With ωB97X-D3(BJ), we obtain for the gas-phase protolysis WH3F3 + H2 → WH4F2 + HF a r(W–H) for the bond formed in the first product of 1.68 Å, a W-H Mayer BO (bond formed, product 1) of 0.91, a Hirshfeld stockholder charge on the first product's tungsten atom of 0.62 e, a H-F distance (new bond, second product) of 0.93 Å and a H–F Mayer bond order in the second product (new bond) of 0.97.